Simulation summary

PBEsol predicts that the (110) face of zirconium tin sulfide ZrSnS₄ in Imma, #74 (7.7 Å film) has an electron affinity of 5.30 eV.
rSCAN gives the (100) surface of HfTiO4 in I-4m2 (5.8 Å film) an electron affinity of 3.97 eV.
PBE gives the (11-20) surface of AlYO3 in P3m1 (5.0 Å film) an electron affinity of 2.48 eV.
HSE06@PBE gives a sheet of InGaSe2 in P-3m1 (2 layers) an electron affinity of 4.11 eV.
vdW-DF-cx predicts that the (11-20) surface of KCaCO3F in P-6m2 (7.7 Å film) has an electron affinity of 1.45 eV.
B3LYP gives In₃Al₃P₃Sb₂As(101̄0) in P31m, #157 (12.6 Å film) an electron affinity of 3.47 eV.
LDA gives a sheet of hafnium selenide HfSe₂ in P6₃/mmc, #194 (2 layers) an electron affinity of 5.87 eV.
PBEsol predicts that ordered CdSe₀.₅Te₀.₅(112̄0) in R3m, #160 (8.9 Å film) has an electron affinity of 4.13 eV.
PBE gives the (110) surface of zinc-blende GaAs in F-43m (12.2 Å film) an electron affinity of 4.06 eV. Experiment gives it an electron affinity of 4.07 eV (single crystal, (110) face, photoelectric threshold minus gap).
r2SCAN+D4 gives wurtzite HgS(101̄0) in P6₃mc, #186 (10.8 Å film) an electron affinity of 5.04 eV.
r2SCAN+rVV10 gives a sheet of ordered As₂S₁.₅Se₁.₅ in Cm, #8 (3 layers) (remark: doubtful) an electron affinity of 4.25 eV.
HSE06@PBE predicts that the (110) face of magnesium oxide MgO (11.9 Å film) has an electron affinity of 2.27 eV. As measured, MgO (Fm-3m) has an electron affinity of 1 eV.
PBE predicts that rocksalt CaS(001) in Fm3̄m, #225 (11.3 Å film) has an electron affinity of 2.38 eV.
PBE gives the (010) surface of InGaAlAs3 in Cm (8.3 Å film) an electron affinity of 3.86 eV.
WC predicts that chalcopyrite BeSiAs₂(110) in I4̄2d, #122 (7.5 Å film) has an electron affinity of 4.74 eV.
PBE+D3(BJ) predicts that ZnSiCS(112̄0) in R3m, #160 (6.6 Å film) has an electron affinity of 3.75 eV.
PBEsol gives ordered Mg₀.₂₅Cd₀.₇₅Te(112̄0) in R3m, #160 (6.9 Å film) an electron affinity of 3.65 eV.
PBE+D4 gives a (11-20) film of Al₄PAs₂Sb (about 8 Å thick (on the ordered crystal's own axes), with Bi for the outermost Sb) an electron affinity of 4.15 eV.
PBE+D3(BJ) gives the (0001) face of lonsdaleite (C) (6.2 Å film, hydrogen-capped) an electron affinity of 0.98 eV.
PBEsol gives a (10-10) film of cadmium telluride CdTe (about 12 Å thick) an electron affinity of 4.05 eV.
PBE predicts that the (11-20) surface of Ga2PAs in P3m1 (7.8 Å film) has an electron affinity of 3.79 eV.
r2SCAN gives rocksalt YbS(001) in Fm3̄m, #225 (14.1 Å film) (remark: 4f levels left out) an electron affinity of 2.48 eV.
PBE gives the (001) face of tin hafnium oxide SnHf₃O₈ in Immm, #71 (10.2 Å film) an electron affinity of 5.26 eV.
PBEsol predicts that the (11-20) surface of CdZn3O4 in P3m1 (8.2 Å film) has an electron affinity of 4.97 eV.